Within ωB97M-V//ωB97X-D3(BJ), gaseous MnH(CO)5 (name: pentacarbonylhydridomanganese) is found to have a cation relaxation energy (E_relaxed − E_neutral geometry) of -0.47 eV.
Within ωB97M-V//ωB97X-D3(BJ), gaseous TiCp(OMe)2 (name: (cyclopentadienyl)dimethoxotitanium) is found to have a cation relaxation energy (E_relaxed − E_neutral geometry) of -0.23 eV.
gaseous Ta(NMe2)2 (name: bis(dimethylamido)tantalum) was studied in ωB97M-V//ωB97X-D3(BJ) (remark: a ground state's spin is unsure; spin-contaminated), where its cation relaxation energy (E_relaxed − E_neutral geometry) equals -0.22 eV.
Within ωB97M-V//ωB97X-D3(BJ), gaseous Ta(O)H2 (name: dihydridooxotantalum) is found to have a cation relaxation energy (E_relaxed − E_neutral geometry) of -0.36 eV.
gaseous As(OEt)2 (name: diethoxoarsenic) was studied in ωB97M-V//ωB97X-D3(BJ), where its cation relaxation energy (E_relaxed − E_neutral geometry) equals -0.91 eV and its E(anion//anion) − E(anion//neutral) equals -0.32 eV.
Within ωB97M-V//ωB97X-D3(BJ), gaseous InH(NMe2) (name: (dimethylamido)hydridoindium) is found to have a cation relaxation energy (E_relaxed − E_neutral geometry) of -1.21 eV and an E(anion//anion) − E(anion//neutral) of -0.46 eV.
Within ωB97M-V//ωB97X-D3(BJ), gaseous GaHEt (name: ethylhydridogallium) is found to have a cation relaxation energy (E_relaxed − E_neutral geometry) of -1.04 eV and an E(anion//anion) − E(anion//neutral) of -0.38 eV.
Within ωB97M-V//ωB97X-D3(BJ), gaseous Y(MeCp)3 (name: tris(methylcyclopentadienyl)yttrium) is found to have a cation relaxation energy (E_relaxed − E_neutral geometry) of -0.16 eV.
Within ωB97M-V//ωB97X-D3(BJ), gaseous GeH(OMe) (name: hydrido(methoxo)germanium) is found to have a cation relaxation energy (E_relaxed − E_neutral geometry) of -0.55 eV and an E(anion//anion) − E(anion//neutral) of -0.16 eV.
gaseous AgCl(C2H4) (name: chloro(ethylene)silver) was studied in ωB97M-V//ωB97X-D3(BJ), where its cation relaxation energy (E_relaxed − E_neutral geometry) equals -0.07 eV and its E(anion//anion) − E(anion//neutral) equals -0.43 eV.
Within ωB97M-V//ωB97X-D3(BJ), gaseous CF2I (name: difluoroiodomethyl radical) is found to have a cation relaxation energy (E_relaxed − E_neutral geometry) of -1.18 eV and an E(anion//anion) − E(anion//neutral) of -1.54 eV.
gaseous CHF2OCH3 (name: difluoromethyl methyl ether) was studied in ωB97M-V//ωB97X-D3(BJ), where its cation relaxation energy (E_relaxed − E_neutral geometry) equals -0.65 eV.
gaseous NiF (name: nickel monofluoride) was studied in ωB97M-V//ωB97X-D3(BJ), where its cation relaxation energy (E_relaxed − E_neutral geometry) equals -0.14 eV.
gaseous RhH (name: rhodium monohydride) was studied in ωB97M-V//ωB97X-D3(BJ), where its cation relaxation energy (E_relaxed − E_neutral geometry) equals -0.06 eV and its E(anion//anion) − E(anion//neutral) equals 0.00 eV.
gaseous ZrCl3(NEtMe) (name: trichloro(ethylmethylamido)zirconium) was studied in ωB97M-V//ωB97X-D3(BJ), where its cation relaxation energy (E_relaxed − E_neutral geometry) equals -0.64 eV and its E(anion//anion) − E(anion//neutral) equals -0.60 eV.
Within ωB97M-V//ωB97X-D3(BJ), gaseous Pd(allyl)(OH) (name: (allyl)(hydroxo)palladium) is found to have a cation relaxation energy (E_relaxed − E_neutral geometry) of -0.20 eV and an E(anion//anion) − E(anion//neutral) of -0.46 eV.